Simulation summary

formula; case; functional; remark; deformation energy of the surface [eV]; E_def(adsorbate) [eV]; adsorbate-surface interaction energy relative to the deformed fragments [eV]; nonlocal dispersion component of E_ads [eV]; ΔZPVE upon adsorption [eV]; highest harmonic vibrational frequency of the adsorbate [cm⁻¹]
CO/α-cristobalite SiO2(101) with 4.9 Si–CH3 nm⁻²; 0.61 intact molecules per nm²; r²SCAN+rVV10; at best metastable, as a reacted form is lower in r2SCAN+rVV10; 0.00; 0.00; -0.12; -0.09; 0.02; 2190
InCl3 adsorbed on H-terminated Si(100)-(2×1) with one H per dimer atom; 0.85 intact molecules per nm²; r²SCAN+rVV10; at best metastable, as a reacted form is lower in r2SCAN+rVV10; 0.10; 0.10; -0.92; -0.32; 0.01; 379